Calculated properties

Task: estimate the HSE06 result for nitinol austenite (remark: doubtful: it includes the strain energy of another functional's geometry).
Answer: formation energy from the elements -0.3 eV atom⁻¹
Measurements on it find a formation enthalpy of -15.9 kcal/mol (CsCl type, 298 K).

Q: What does PBEsol give for Fe2ZrGe2 in I4/mmm, #139?
A: The density ρ is 7.958 g/cm³ and the mean nearest-neighbour (NN) spacing is 2.433 Å.

Task: estimate the r2SCAN result for W6PtRh in P4/mmm, #123 (uniaxially strained by +2% along [001], zero transverse strain).
Answer: mean density of states in a window of roughly ±0.2 eV centred on EF 0.859 states/eV per atom, strain energy Es 7.100 meV atom⁻¹ and tension-positive uniaxial stress 7.421 GPa

Task: estimate the PET-OMat-S+D3(BJ) (machine-learned potential) result for xenon in P63/mmc, #194 (external pressure of 3 GPa) (remark: without LO-TO splitting).
Answer: top zone-centre optical mode 73 cm⁻¹

Q: What does r2SCAN give for NbW3Mo in Fmm2, #42 (external pressure of 4 GPa)?
A: The distance from Mo to its farthest first-shell neighbor is 2.747 Å and the dilatation ΔV/V is -1.378 %.

Task: estimate the rVV10 result for C10H8Br2Cl2N2Pt in P-1, #2 (external pressure of 1 GPa) (remark: without LO-TO splitting).
Answer: top zone-centre optical mode 3140 cm⁻¹

Task: estimate the LDA result for Fe2CoPd3 in P2/m, #10.
Answer: mean density of states in a window of roughly ±0.2 eV centred on EF 0.886 states/eV per atom, electron spin polarization in an energy window around EF -66.33 % and largest on-site spin moment 2.861 μ_B

Task: estimate the PBEsol result for Ag2HgSiS3Se in Cm, #8.
Answer: conduction-band effective mass 0.12 m_0

Task: estimate the PBEsol+DMFT result for ScMnC2 in P4/nmm, #129.
Answer: calculated band gap 0.0 eV

Task: estimate the r2SCAN result for Sr2MgNbO6 in C2/m, #12.
Answer: mean density of states in a window of roughly ±0.2 eV centred on EF 0.605 states/eV per atom

Task: estimate the r²SCAN+SOC result for TiCrPd4 in C2/m, #12 (remark: not the ground state).
Answer: magnetic moment per atom 0.5 Bohr magnetons per atom

Task: estimate the MGGAC result for LiNbO3-type magnesium titanate (uniaxial [1-100] strain of +1.5%).
Answer: calculated minimum vertical band gap 4.339 eV
As measured, unstrained MgTiO3 (geikielite, R-3) has a band gap of 3.7 eV.